With rev-vdW-DF2, we obtain for Ag_Se in free-standing monolayer 2H-WSe₂ (remark: a lower bound, as the guest's own compounds aren't counted; not checked against measurements) a formation energy when neutral (W-rich, with Ag from fcc Ag) of 2.60 eV and a formation energy when neutral (Se-rich, with Ag from fcc Ag) of 3.34 eV.
With one-shot HSE06 on r2SCAN+rVV10 orbitals and geometries, we obtain for a free-standing (101) film of 8 cation layers cut from polar orthorhombic (Pca21) Hf0.5Zr0.5O2 (polar axis c, Hf and Zr in alternate planes, with 3 × (O replaced by NH) on each face per 37 Å² cell) (remark: not checked against measurements; it may have no barrier to the lower form; sensitive to the arrangement of H; only metastable) a change in ionisation energy from the bare film (from the bulk band edge, mean of both faces) of -0.63 eV.
Calculations on an O atom (bonded to 1 In, 1 Ga and 2 Zn; 3.00 Å from the defect) at an O vacancy (charge 0; the missing O was bonded to 2 In and 1 Zn; nearest metals Zn at 1.7 Å, In at 1.9 Å, In at 2.4 Å, Zn at 2.9 Å and Zn at 3.1 Å) in a-InGaZnO₄ model prepared by cooling at 270 K/ps with HSE06 on r2SCAN geometries (remark: such values missed their lab check; a learned potential made the glass; the sign means little, as η is near 1) yield a quadrupole coupling C_Q of ¹⁷O of -2.26 MHz.
With r2SCAN + transition-state theory with r2SCAN vibrations, we obtain for orthorhombic yttrium monosilicide (Cmcm) (exactly stoichiometric) (remark: this method missed its lab check on diffusion in compounds; a lower path may exist) a Arrhenius activation energy at 300 °C of the net-transport (not tracer) diffusivity of Y (along a) of 4.24 eV, a log10 of the net-transport (not tracer) diffusivity of Y in cm²/s at 100 °C (along a) of -57.7, a log10 of the net-transport (not tracer) diffusivity of Y in cm²/s at 300 °C (along a) of -37.7, a log10 of the net-transport (not tracer) diffusivity of Y in cm²/s at 400 °C (along a) of -32.2, a prefactor of the net-transport (not tracer) diffusivity of Y (along a) of 0.4 cm²/s and an activation volume of the net-transport (not tracer) diffusivity of Y (along a) of 1.18 atomic volumes.